r2SCAN meta-GGA run on Ba₂Pd₂SeS₃ [No. 2] (remark: doubtful) finished: hole effective mass (harmonic mean over directions) = 1.316 m_0